Calculated properties

compound; space group; system; functional; remark; transverse orbital magnetoresistance Δρ/ρ (averaged over three axes, with field times mean free path at 100 T nm) [%]; transverse orbital magnetoresistance Δρ/ρ (averaged over three axes, with field times mean free path at 1000 T nm) [%]; longitudinal orbital magnetoresistance Δρ/ρ (averaged over three axes, with field times mean free path at 100 T nm) [%]; longitudinal orbital magnetoresistance Δρ/ρ (averaged over three axes, with field times mean free path at 1000 T nm) [%]
IrPdB; Fdd2; r2SCAN structure, axes c < a < b; LAK + Boltzmann transport with a constant mean free path; not checked against measurements; 1.7; 51; 0.96; 22
orthorhombic Pd2As; Cmc2_1, No. 36; geometry optimized at the r²SCAN level, axis convention a < c < b; HSE06 + Boltzmann transport with a constant mean free path; not checked against measurements; 2.3; 83; 0.99; 20
hexagonal LuPdIn; P-62m, No. 189; after r2SCAN structural relaxation; HSE06 + Boltzmann transport with a constant mean free path; not checked against measurements; 2.4; 52; 0.90; 13
CaAuAl; Pnma; r2SCAN structure, axes b < a < c; r2SCAN + Boltzmann transport with a constant mean free path; not checked against measurements; 1.9; 46; 0.85; 17
D022 titanium trialuminide; -; after r2SCAN structural relaxation; HSE06 + Boltzmann transport with a constant mean free path; not checked against measurements; 0.51; 22; 0.20; 8.2
hexagonal ReB2; P63/mmc; r2SCAN structure; PBEsol + Boltzmann transport with a constant mean free path; not checked against measurements; 0.15; 7.8; 0.064; 3.6
hexagonal lanthanum monoiodide (LaI); P6_3/mmc, No. 194; after r2SCAN structural relaxation; r2SCAN with spin–orbit coupling + Boltzmann transport with a constant mean free path; "not checked against measurements; the structure isn't fully relaxed; without dispersion, so weakly bound layers or chains may lie too far apart"; 4.0; 150; 1.1; 17
marcasite-type cobalt diantimonide; -; structure optimized with r2SCAN, axes chosen so that b > a > c; LAK + Boltzmann transport with a constant mean free path; not checked against measurements; 0.64; 24; 0.18; 10